Task: estimate the transition-state theory on rev-vdW-DF2//r2SCAN+rVV10 result for the reaction [C2H3O2]* + Ta(NMe2)5 → NMe2* + [C2H3O2]Ta(NMe2)4 (Ta(NMe2)5 = pentakis(dimethylamido)tantalum) at a full inhibitor layer of acetic acid (bound by AcOH + OH* → C2H3O2* + H2O; 3.4 per nm²) on amorphous SiO2 with 4.1×10¹⁴ OH/cm² (cell footprint 1.45 nm², gas pressure set to 10 Pa) (remark: not checked against measurements; from a constrained structure, not a true saddle; one patch of a glass that a learned potential made; the slab has a lower form; with estimated vibrations).
Answer: log10 of the site-normalised net rate (s⁻¹) at 150 °C, parallel reactions not considered -27.0, log10 of the site-normalised net rate (s⁻¹) at 250 °C, parallel reactions not considered -22.8 and log10 of the site-normalised net rate (s⁻¹) at 350 °C, parallel reactions not considered -19.9